Calculated properties

formula; space group; system; theory; remark; result
Y3Ru; Pnma; -; LAK; -; mean atomic volume 28.1 Å3/atom
YbPd2Pb2; I4/mmm; -; r2SCAN; -; density of states N(E) averaged over approximately EF ± 0.2 eV 0.419 states/eV per atom
trigonal Al1 Ga2 N2 Sb1; P3m1, trigonal; -; PBE; -; enthalpy of formation -0.46 eV per atom
orthorhombic As2 Mg1 O8 Si1; Amm2, orthorhombic; uniaxially strained by -2% along [010]; PET-MAD-S 1.6 (machine-learned potential); -; "strain energy per atom 4.260 meV atom⁻¹; uniaxial stress (+ tensile, − compressive) -6.174 GPa"
vacancy-ordered double perovskite cesium tin(IV) iodide; -; ε_biax = -1.5% in the (001) plane; PBEsol; without LO-TO splitting; ω_max(Γ) 160 cm-1
rhombohedral Cr1 Cu1 I1 N1; R3m, rhombohedral; at p = 2 GPa; rev-vdW-DF2; not the ground state; volume change -3.784 %
Cd1 P1 Se3; -; 2D slab, biaxial in-plane strain ε = +1%; PET-MAD-S 1.6+D3(BJ) (machine-learned potential); doubtful; lowest zone-center optical phonon frequency (negative if imaginary) 19.14 cm-1
rhombohedral sodium bismuth sulfide (NaBiS2); R-3m, rhombohedral; ε_biax = +1.6% in the (0001) plane; PW91; -; directionally averaged hole effective mass (harmonic mean) 0.811 m0
monoclinic Co1 Pd2 Pt1 Si4; Pm, monoclinic; -; PBEsol; -; density of states N(E) averaged over approximately EF ± 0.2 eV 0.277 states/eV per atom
triclinic O8 P4 Zr7; P-1, triclinic; uniaxially strained by +0.5% along [010]; PW91; -; calculated E_gap 0.60 eV
orthorhombic sodium lanthanum titanate (NaLaTi2O6); Amm2, orthorhombic; -; SevenNet-0+D3(BJ) (machine-learned potential); without LO-TO splitting; ω_max(Γ) 752 cm-1
orthorhombic Ba3 Hf1 O9 Zr2; Cmmm, orthorhombic; -; PBEsol+U; -; electron band mass 0.47 m0
orthorhombic ordered CdSe0.5S0.5; Pmn21, orthorhombic; ε_biax = +1% in the (001) plane; MACE-MPA-0 (machine-learned potential); -; mean atomic volume 28.3 Å3/atom
orthorhombic La1 O6 Sr2 Ta1; Pmm2, orthorhombic; -; PBEsol; without LO-TO splitting; ω_max(Γ) 784 cm-1
AuInI4; P-3m1; -; MACE-MPA-0 (machine-learned potential); doubtful: it includes the strain energy of another functional's geometry; enthalpy of formation -0.33 eV per atom
tetragonal Ba2 O9 Sn3 Sr1; P4/mmm, tetragonal; -; MACE-MPA-0 (machine-learned potential); -; mean atomic volume 14.4 Å3/atom